ordered Si0.5Ge0.5 (R3m), (11-20) facet, H-passivated thin film, t = 13.9 Å by GGA-PBE → calculated lowest direct band-gap energy E_dir 0.829 eV
K4HgP2 (R-3m) by AM05 → formation energy per atom -0.43 eV/atom
orthorhombic Ag3Sn, (100) facet, t_film = 9.8 Å by GGA-PBEsol → density of states within about 0.2 eV of the Fermi energy 0.278 states/eV per atom
ordered Bi2Se0.5S0.5 (P-3m1), neutral bismuth vacancy (next to 3 Bi and 3 S), relative to the pure elements, supercell of 36 atoms by PET-OMAD-S (machine-learned potential) (remark: doubtful: it includes the strain energy of another functional's geometry) → formation energy E_f 1.05 eV
ordered In0.5Al0.5Te (R-3m), neutral indium self-interstitial, relative to the pure elements, supercell of 28 atoms by GGA-PBE → formation energy E_f 1.10 eV
Mg2ZnSi2 (P2/c), (001) facet, t_film = 16.7 Å by PBE+D4 → work function Φ 3.67 eV
AgTlSe (Pnma), (010) facet, t_film = 11.5 Å by r²SCAN → ionization energy 4.96 eV
NbC (F-43m), (110) facet, t_film = 3.4 Å by GGA-PBE → surface energy σ 2.07 J/m2; vs observed: NbC (Fm-3m): mean surface energy = 2.35 J/m²
TiRu3O8 (R-3) by LDA → density of states within about 0.4 eV of the Fermi energy 0.671 states/eV per atom
sphalerite-type CdSe by BLYP+D3(BJ) → formation energy per atom -0.56 eV/atom; vs observed: CdSe (hexagonal, P63mc): formation enthalpy = -136 kJ/mol
beta-Ge3N4 (P63/m), (0001) facet, t_film = 4.7 Å by GGA-PBE → surface energy σ 2.00 J/m2
GeBi2Se2Te2 (R-3m) by PET-OMat-S (machine-learned potential) → formation energy per atom -0.05 eV/atom